Calculations on HfCp2Me2 adsorbed on bare Co(0001) (non-dissociative adsorption, θ = 1.19 nm⁻²) with r²SCAN+rVV10 yield a surface deformation energy of 0.04 eV, an energy cost of distorting the adsorbate from its free geometry to its adsorbed geometry of 1.32 eV, an interaction energy of the strained adsorbate and surface in the distortion/interaction analysis of -2.67 eV and a ΔE_c,nl on adsorption (nonlocal dispersion term) of -0.80 eV.
Calculations on SiH₃ adsorbate on a clean NiAl(110) substrate (non-dissociative adsorption, θ = 1.08 nm⁻²) with r²SCAN+rVV10 yield a surface deformation energy of 0.27 eV, an energy cost of distorting the adsorbate from its free geometry to its adsorbed geometry of 0.48 eV, an interaction energy of the strained adsorbate and surface in the distortion/interaction analysis of -3.52 eV, a ΔE_c,nl on adsorption (nonlocal dispersion term) of -0.21 eV, a change in zero-point vibrational energy on adsorption of 0.08 eV and a highest-frequency harmonic mode of the adsorbate of 2140 cm-1.
Calculations on MoO₂Cl₂ adsorbed on OH-terminated amorphous InGaZnO₄ (6.9 OH nm⁻²) (non-dissociative adsorption, θ = 0.86 nm⁻²) with r²SCAN+rVV10 (remark: partly dissociated, with a bond stretched by over 18%; one small patch, and a learned potential made the glass; the surface is metastable, as it has a lower form; at best metastable, as a reacted form is lower in r2SCAN+rVV10; a bond of the surface opens) yield a surface deformation energy of 3.63 eV, an energy cost of distorting the adsorbate from its free geometry to its adsorbed geometry of 3.23 eV, an interaction energy of the strained adsorbate and surface in the distortion/interaction analysis of -8.77 eV, a ΔE_c,nl on adsorption (nonlocal dispersion term) of -0.50 eV, a change in zero-point vibrational energy on adsorption of 0.04 eV and a highest-frequency harmonic mode of the adsorbate of 963 cm-1.
With r²SCAN+rVV10, we obtain for imidazole adsorbed on bare θ-TaN(0001), ending in Ta (coverage 1.12 per nm², intact) (remark: the surface is metastable, as it has a lower form) a surface deformation energy of 0.16 eV, an energy cost of distorting the adsorbate from its free geometry to its adsorbed geometry of 3.79 eV, an interaction energy of the strained adsorbate and surface in the distortion/interaction analysis of -7.79 eV and a ΔE_c,nl on adsorption (nonlocal dispersion term) of -0.56 eV.